Computed values

| Compound | Symmetry | Case | Functional | Remark | Result |
|---|---|---|---|---|---|
| GaAs (gallium(III) arsenide) | #186 | slip by 1/3[-1-123] on the (11-22) plane, cut between adjacent atomic planes with a spacing of 1.28 Å | DFT-r2SCAN | not checked against measurements | unstable stacking fault energy (relaxed only along the normal) 1833 mJ/m²; fraction of the slip at the energy's maximum (relaxed only along the normal) 0.75; greatest restoring stress (relaxed only along the normal) 17.08 GPa |
| Al3Sc | Pm-3m | slip by 1/2[1-10] on (111), between atomic planes 2.38 Å apart, under 2% compressive biaxial strain in the plane | RPBE on r²SCAN geometries | not checked against measurements | unstable stacking fault energy (relaxed only along the normal) 855 mJ/m²; fault energy after the whole slip (relaxed only along the normal) 482 mJ/m² |
| Cu-Be compound CuBe | #221 | slip by 1/2[1-11] on the (110) plane | LDA on r²SCAN geometries | not checked against measurements | unstable stacking fault energy (also relaxed sideways) 752 mJ/m² |
| BN | F-43m | slip by 1/6[11-2] on (111), in the glide set, beside an intrinsic fault, as in twinning | PBEsol on r²SCAN geometries | not checked against measurements | unstable stacking fault energy (relaxed only along the normal, relative to the perfect crystal) 3673 mJ/m²; fault energy after the whole slip (relaxed only along the normal, relative to the perfect crystal) 157 mJ/m² |
| WC (tungsten carbide) | #187 | slip by 1/3[2-1-10] on the (01-10) plane | PBEsol on r²SCAN geometries | not checked against measurements | unstable stacking fault energy (relaxed only along the normal) 4916 mJ/m² |
| SiC (silicon carbide) | #186 | slip by 1/3[1-100] on the (0001) plane, 6H stacking, glide set, equibiaxially stretched by 2% in the plane | DFT-r2SCAN | not checked against measurements | unstable stacking fault energy (relaxed only along the normal) 2768 mJ/m²; fraction of the slip at the energy's maximum (relaxed only along the normal) 0.5; greatest restoring stress (relaxed only along the normal) 48.65 GPa; fault energy after the whole slip (relaxed only along the normal) 2.1 mJ/m² |
| Cu3Pd | Pm-3m | slip by 1/2[1-10] on (111), between atomic planes 2.12 Å apart | LDA on r²SCAN geometries | not checked against measurements | unstable stacking fault energy (relaxed only along the normal) 637 mJ/m²; fault energy after the whole slip (relaxed only along the normal) 45.3 mJ/m² |
| TiO2 (titania) | #136 | [001](010) slip, cut between adjacent atomic planes with a spacing of 0.90 Å | HSE06 on r²SCAN geometries | not checked against measurements; the crystal is soft or unstable, so it depends on the cell's height | unstable stacking fault energy (relaxed only along the normal) 1841 mJ/m² |
| Pt | Fm-3m | slip by 1/6[11-2] on (111), beside an intrinsic fault, as in twinning | RPBE on r²SCAN geometries | not checked against measurements | unstable stacking fault energy (relaxed only along the normal, relative to the perfect crystal) 366 mJ/m²; fault energy after the whole slip (relaxed only along the normal, relative to the perfect crystal) 282 mJ/m² |
| NiAl (nickel monoaluminide) | #221 | slip by 1/2[1-11] on the (110) plane, 2% biaxial compressive strain in the plane | DFT-r2SCAN | not checked against measurements | unstable stacking fault energy (also relaxed sideways) 822 mJ/m²; fraction of the slip at the energy's maximum (also relaxed sideways) 0.47 |
| InN (indium(III) nitride) | #186 | slip by 1/3[1-100] on the (0001) plane, glide set, p = 10×10²⁰ cm⁻³ | HSE06 on r²SCAN geometries | not checked against measurements; the cell has little or no gap | unstable stacking fault energy (relaxed only along the normal) 1345 mJ/m²; fault energy after the whole slip (relaxed only along the normal) 97.5 mJ/m² |
| Ir-Ta compound Ir3Ta | #221 | slip by 1/6[11-2] on the (111) plane, cut between adjacent atomic planes with a spacing of 2.25 Å | DFT-r2SCAN | not checked against measurements | unstable stacking fault energy (relaxed only along the normal) 1019 mJ/m²; fraction of the slip at the energy's maximum (relaxed only along the normal) 0.64; greatest restoring stress (relaxed only along the normal) 15.94 GPa; fault energy after the whole slip (relaxed only along the normal) 986 mJ/m² |